Calculated properties

## IrAl3 [P4_2/mnm, no. 136], Pt_Ir center, 1 in 8
r2SCAN+rVV10 results
calculated occupied-unoccupied gap: 0.000 eV